DFT results

formula	symmetry	system	functional	remark	energy of substitution [eV]
orthorhombic Pt₂Nb	Immm	sodium substitutional on niobium, 1 out of 9	r2SCAN+SOC	doubtful: it includes the strain energy of another functional's geometry	3.0
hexagonal AuLuSi	P-6m2	gallium substitutional on silicon, 1 out of 8	GGA-PBEsol	-	-0.1
monoclinic Cs₂GeSe₄	C2/m	rubidium substitutional on cesium (site 2 of 2), 1 out of 12	PBEsol+D3(BJ)	doubtful: it includes the strain energy of another functional's geometry	0.2
AgSe2NbO7	Cmcm	Ga substituting for Se, 1 in 8	r2SCAN+rVV10	doubtful: it includes the strain energy of another functional's geometry	-1.3
luzonite Cu₃AsS₄	-	tin substitutional on sulfur, 1 out of 16	HSE	doubtful: it includes the strain energy of another functional's geometry	2.0
TiS	P-6m2	O substituting for S, 1 in 18	HSE	doubtful: it includes the strain energy of another functional's geometry	-0.5
chalcopyrite InAgS₂	-	silicon substitutional on silver, 1 out of 10	AM05	doubtful: it includes the strain energy of another functional's geometry	2.1
Cs4AuHCl2	P2/m	Se substituting for Cl (site 1 of 2), 1 in 8	MACE-MPA-0 (machine-learned potential)	-	1.6